Computed values

Na7TlCl8 (R-3m) / r2SCAN+rVV10 / total magnetic moment per atom 0.00 Bohr magnetons per atom
two-layer pseudowollastonite (CaSiO3) (C2/c) / r2SCAN+rVV10 / mass density 2.96 g/cm3 / E_hull (compound itself excluded from the hull) 16 meV atom⁻¹ / energy of cohesion 6.40 eV atom⁻¹; vs expt.: density 2.9 g/cm³ (pseudowollastonite)
Cu3Ba3CsP3 (R3m, rhombohedral) / r2SCAN+rVV10 / heat of formation -0.72 eV atom⁻¹
ZnCd2CuS4 (I-42m, tetragonal) / DFT (r2SCAN) / modulus of rigidity (G) 18 GPa / elastic modulus (E) 50 GPa
Hf6KN8 (P-3m1, trigonal) / r2SCAN+rVV10 / weighted surface energy γ̄ (Wulff shape) 0.93 J m-2 / percentage of total facet area from the dominant form in the equilibrium morphology 63 % / degree of flatness of the equilibrium particle shape 3.88 / Wulff shape elongation 1 / sphericity of the Wulff shape 0.68 / ΔEf (5 nm particle) -1.633 eV atom⁻¹
In17Ir4Y19 (P4/m, tetragonal) / DFT (r2SCAN) / B0 68 GPa
TlTbS2 (P63/mmc) / r2SCAN+rVV10 (remark: 4f levels left out) / theoretical bandgap energy 1.67 eV
SnCu16Sr7O24 (Pmm2, orthorhombic) / r2SCANh / mass density 5.56 g/cm3 / E_hull (compound itself excluded from the hull) 74 meV atom⁻¹
Mg8Zn3GaSe12 (Cm) / HSEsol / heat of formation -1.16 eV atom⁻¹
Tl4In2Cr3Hf3Se16 (P2) / DFT (r2SCAN) / modulus of rigidity (G) 15 GPa / elastic modulus (E) 39 GPa
CuRhCsAs2 (I-4m2, tetragonal) / DFT (r2SCAN) / cell volume per atom 24.4 Å³ per atom
ThZn2Rb2SeS4 (C2/c, monoclinic) / DFT (r2SCAN) / modulus of rigidity (G) 14 GPa / elastic modulus (E) 36 GPa